{"formula": "HfZrO4", "sg": "Pc", "xc": "GGA-PBEsol", "average volume per atom [Å³/atom]": 11.1}
{"formula": "KSbO3", "sg": "R-3", "case": "(11-20)-oriented surface, 8.1-Å-thick slab", "xc": "GGA-PBEsol", "ionization potential (IP) [eV]": 6.35}